Computed values

Ru (P63/mmc), free-standing 0.27 nm thick (11-20) film, 2 atomic layers by PBEsol + non-self-consistent spin-orbit coupling on rescaled r²SCAN geometries (remark: functionals differ widely on its moments) => g(E$_F$), electronic density of states per atom at the Fermi level 1.90 states/(eV atom)
NbSi$_2$ (P6$_2$22, No. 180), isolated [2$\bar{1}$$\bar{1}$0] wire in vacuum, 0.84 nm in diameter,, 18 atoms per repeat, as Nb6Si12 by r²SCAN (remark: partly reconstructed from the ideal cut) => g(E$_F$), electronic density of states per atom at the Fermi level 0.353 states/(eV atom)
Cu (Fm$\bar{3}$m, No. 225), random distribution of interstitial carbon, 2.9 per 100 lattice sites by LDA on PBEsol geometries => g(E$_F$), electronic density of states per atom at the Fermi level 0.31 states/(eV atom)
Pt (Fm$\bar{3}$m, No. 225), self-supporting film (orientation (111), thickness 2.94 nm), 13 atomic layers by PBEsol + non-self-consistent spin-orbit coupling => g(E$_F$), electronic density of states per atom at the Fermi level 1.81 states/(eV atom)
Co (P6$_3$/mmc, No. 194), isolated [2$\bar{1}$$\bar{1}$0] wire in vacuum, 0.61 nm in diameter,, 7 atoms per repeat by r²SCAN on rescaled PBEsol geometries => g(E$_F$), electronic density of states per atom at the Fermi level 0.915 states/(eV atom)
Ir (Fm$\bar{3}$m, No. 225), isolated [110] wire in vacuum, 0.82 nm in diameter,, 10 atoms per repeat by PBEsol + non-self-consistent spin-orbit coupling on rescaled r²SCAN geometries (remark: functionals differ widely on its moments) => g(E$_F$), electronic density of states per atom at the Fermi level 1.75 states/(eV atom)
Mo$_3$Al (Pm$\bar{3}$n, No. 223), randomly distributed Al vacancies, 3.1 per 100 lattice sites, or 12% of the Al sites by LDA on PBEsol geometries => g(E$_F$), electronic density of states per atom at the Fermi level 0.30 states/(eV atom)
MoP (P-6m2), free-standing 0.81 nm diameter [10-10] nanowire, 20 atoms per repeat, as Mo10P10 by PBEsol + non-self-consistent spin-orbit coupling on rescaled r²SCAN geometries (remark: partly reconstructed from the ideal cut) => electronic DOS per atom at the Fermi energy (smearing applied, Fermi energy in the bandgap) 0.341 states/(eV atom)